Computed values

PBEsol on HSE06 geometries run on SiO₂/GaN structure with polar interfaces, N dangling bond (backed by three Ga) with O in place of the N (charge 0; 1.0 Å into the GaN from the interface at the N face (000-1) of GaN; nearest its centre are O at 0.0 Å, Ga at 1.9 Å and Ga at 1.9 Å) in a stack (remark: atoms' shifts narrowly missed their lab check; one small model of the interface) finished: defect-induced initial-state N 1s core-level shift for one atom 3.1 Å from the defect center = 0.06 eV, defect-induced initial-state O 1s core-level shift for one atom 3.1 Å from the defect center = -0.05 eV, defect-induced N 1s core-level binding energy shift (initial-state approximation, mean of 4 atoms at 3.2 Å from the defect centre) = 0.07 eV, defect-induced initial-state N 1s core-level shift for one atom 3.3 Å from the defect center = 0.10 eV, defect-induced initial-state O 1s core-level shift for one atom 3.4 Å from the defect center = -0.06 eV
PBEsol on HSE06 geometries run on Si3N4 on Si(001), interstitial H (charge +1; 4.2 Å into the amorphous Si3N4 from the interface; nearest its centre are H at 0.0 Å, N at 1.0 Å and N at 2.1 Å) in a stack (remark: atoms' shifts narrowly missed their lab check; one small model of the interface) finished: defect-induced initial-state N 1s core-level shift for one atom 3.2 Å from the defect center = 0.28 eV, defect-induced initial-state Si 2p core-level shift for one atom 3.4 Å from the defect center = 0.76 eV, defect-induced initial-state N 1s core-level shift for one atom 3.4 Å from the defect center = 0.76 eV
PBEsol on HSE06 geometries run on Si₃N₄ with an overlayer of SiO₂, N dangling bond (backed by two Si) with Se in place of the N (charge +1; spin moment 1 μB; 4.2 Å into the amorphous Si3N4 from the interface; nearest its centre are Se at 0.0 Å, Si at 2.2 Å and Si at 2.3 Å) in a stack (remark: atoms' shifts narrowly missed their lab check; one small model of the interface) finished: defect-induced initial-state N 1s core-level shift for one atom 3.3 Å from the defect center = 0.78 eV, defect-induced initial-state N 1s core-level shift for one atom 3.4 Å from the defect center = 0.62 eV, defect-induced initial-state Si 2p core-level shift for one atom 3.4 Å from the defect center = 0.54 eV